DFT results

Calculations on the reaction O-H* + Ru(tmm)(CO)3 → O-Ru(CO)3(tmm·H)* (Ru(tmm)(CO)3 = tricarbonyl(trimethylenemethane)ruthenium) at a full inhibitor layer of methanesulfonic acid (bound by MeSO3H + OH* → CH3SO3* + H2O; 0.7 per nm²) on methyl-functionalized amorphous SiO2 (model of SiOCH) with 2.8 Si-CH3/nm² and 1.4 OH/nm² (1.45 nm² surface unit cell, gas-phase pressure of 10 Pa) with transition-state theory on rev-vdW-DF2//r²SCAN+rVV10 (remark: not checked against measurements; one patch of a glass that a learned potential made; the slab may have a lower form; with estimated vibrations) yield a log10[k(250 °C)/s⁻¹] for the adsorbed precursor state reacting of -10.0.